DFT results

BaB2GeO6 in R-3 by HSE06+BSE -> Eb (lowest direct exciton) 1.039 eV, index of refraction at 589 nm (excitons included) 1.857
CuAl2-type iron digermanide, (110)-plane biaxial strain: +2.4% by PBEsol (remark: without LO-TO splitting) -> highest Γ-point phonon frequency 283 cm^-1
NbZnF₆ in P312, (0001)-plane biaxial strain: +2.4% by LDA -> electronic density of states near the Fermi level (within about 0.2 eV) 1.434 states/eV per atom, total energy per atom referenced to zero strain 2.381 meV per atom, direction-averaged in-plane stress σip (positive for tension) 1.540 GPa
La₂SbO₂ in I4/mmm by PBEsol -> average volume per atom 22.2 Å^3/atom
Mg2NF in I41/amd, +1% biaxial strain in the (110) plane by PBEsol -> unit cell dimension a 4.195 angstrom, lattice constant c 10.12 angstrom, theoretical density 3.046 g cm⁻³, nearest-neighbor distance averaged over all atoms 2.131 angstrom, shortest Mg–neighbor distance in the first coordination shell 2.131 angstrom, longest Mg–neighbour distance in the first coordination sphere 2.150 angstrom; vs observed: unstrained Mg2NF (tetragonal, I41/amd): a = 4.186, c = 10.042 Å (powder X-ray diffraction), density 3.07 g/cm³ (X-ray density, powder X-ray diffraction)
ReTaS₃Se in P3m1 by rVV10 -> electronic density of states near the Fermi level (within about 0.2 eV) 0.742 states/eV per atom, G_VRH 21.55 GPa, Young's modulus (Voigt–Reuss–Hill average) 57.04 GPa, elastic constant C11 143.8 GPa, elastic constant C12 90.29 GPa, elastic constant C13 6.93 GPa
Cd₂I₃Cl₃ in C2, +3% biaxial (001) strain at constant perpendicular cell length by r2SCAN -> computed min. direct gap 2.747 eV
V₃Ta₂TiC₃ in P3m1 by PET-OMat-S (machine-learned potential) -> bulk modulus K 205 GPa
Mn₂CoFe₃ in P4/mmm, at 5 GPa by PBEsol+DMFT -> largest persistent d-electron local moment in the paramagnet 0.720 μ_B, largest instantaneous d-shell moment m_inst 2.123 μ_B, effective mass enhancement 1.842
RhSi₂ in Fm3̄m by r2SCAN -> electronic density of states near the Fermi level (within about 0.2 eV) 0.313 states/eV per atom, average electron speed at the Fermi level 8.989 10⁵ m/s
orthorhombic GeS in Pnma by r2SCAN+rVV10 -> min. optical phonon freq. at Γ (imag. as negative) 43.88 cm^-1
Bi₂CaO₆ in P3̄1m by PBEsol -> G_VRH 40.48 GPa, Young's modulus (Voigt–Reuss–Hill average) 105.0 GPa, elastic constant C11 188.7 GPa, elastic constant C12 98.56 GPa, elastic constant C13 51.85 GPa
Mo2AlC MAX phase in P63/mmc by PBEsol -> phonon resistivity ρph perpendicular to c at T = 300 K 11.54 uOhm cm, c-axis electron-phonon resistivity at 300 K 31.78 uOhm cm, electron-phonon coupling strength λ 0.339, electron mean free path λ (300 K) 7.883 nm
K2NiF4-type calcium orthosilicate by PBE0 -> computed energy gap 6.90 eV
aluminum orthoniobate in F4̄3m by SCAN+rVV10 -> E_form -3.05 eV/atom
MoWO5 in I4mm by HSE06 -> elastic constant C33 154.7 GPa, elastic constant C44 16.91 GPa, VRH Poisson's ratio 0.350